Calculated properties

## orthorhombic Hf1 O4 Sn1 [Pmmm, no. 47], substitutional Cl impurity at the O site (next to 1 Hf and 2 Sn), doped with 6.25% chlorine
vdW-DF-cx results
theoretical maximum gap around the Fermi energy: 1.636 eV
theoretical ε(lowest unoccupied) − ε(highest occupied): 0.000 eV

## trigonal Cd2 Mg1 S3 [P3m1, no. 156], neutral S vacancy defect (next to 4 Cd), 24-atom supercell
DFT-PBEsol results
theoretical maximum gap around the Fermi energy: 1.349 eV
theoretical ε(lowest unoccupied) − ε(highest occupied): 1.349 eV